First-principles data

InGaZnO<sub>4</sub> in a low-density amorphous state at 5.24 g/cm³, O atom (bonded to 1 Ga and 2 Zn; 2.98 Å from the defect) at an O vacancy holding one H (charge -1; as H on metal; the missing O was bonded to 2 In and 2 Zn; nearest metals In at 1.5 Å, In at 2.1 Å, Zn at 2.5 Å, Zn at 2.6 Å and Ga at 3.9 Å) by r²SCAN (remark: not checked against measurements; a learned potential made the glass; metals trap two of the electrons, and in HSE06 such forms are almost never as stable as charge +1; without the cell's charged background, about 0.2 eV higher per unit of positive charge; with the core hole its sign may differ) -> initial-state O 1s binding-energy shift (relative to its element's mean in the defect-free film) -0.44 eV, initial-state O 1s binding-energy shift (relative to the same atom without the defect) -0.32 eV